Simulation summary

| compound | symmetry | system | functional | remark | formation energy at the VBM for charge state 0 [eV] | formation energy at the VBM for charge state -1 [eV] | formation energy at the VBM for charge state -2 [eV] | formation energy at the VBM for charge state -3 [eV] |
|---|---|---|---|---|---|---|---|---|
| RhGeTe3 | R-3 | Rh vacancy, in the growth that favours it most | r2SCAN+rVV10 with HSE06 band edges | further charges may be stable | 1.54 | 1.62 | 2.13 | 2.81 |